Calculated properties

HSE06-D3//r2SCAN+rVV10 predicts that Si(100)-(2×1) with one OH and one H on each dimer (OH all on the same side of the row) and adsorbed NF3 (coverage 0.85 per nm², reacted: split into N (on Si) and 3 × F (on Si), 3 F-N bonds opened) (remark: not checked against measurements; other products may be lower) has an E_ads for reactive adsorption from the gas phase (negative if exothermic) of -9.97 eV.
RPBE-D3//r2SCAN+rVV10 predicts that acetylacetone (enol) adsorbed on α-cristobalite SiO2(101) with 4.9 Si-CH3 per nm² (coverage 0.61 per nm², reacted: C6H11O2 (with CH3 from the surface, on Si), 1 O-H bond opened and 1 O-H bond formed) (remark: not checked against measurements; other products may be lower) has an E_ads for reactive adsorption from the gas phase (negative if exothermic) of -0.46 eV.